Simulation summary

Q: What does r2SCAN meta-GGA give for InCoS$_{2}$ (P6$_{3}$/mmc)?
A: The volume is 18 Å³ per atom.

Task: estimate the MACE-MPA-0 (machine-learned potential) result for Hf2SSeTe2 (#25) (at 1 GPa).
Answer: volume 28 Å³ per atom

Q: What does r2SCAN+SOC give for Cs$_{2}$NaZnF$_{6}$ (Fm$\bar{3}$m) (-0.5% biaxial strain in the (111) plane)?
A: The volume is 16 Å³ per atom.

Task: estimate the HISS result for Y$_{2}$CoIr$_{2}$Pd (C2/m) (remark: not the ground state).
Answer: volume 18 Å³ per atom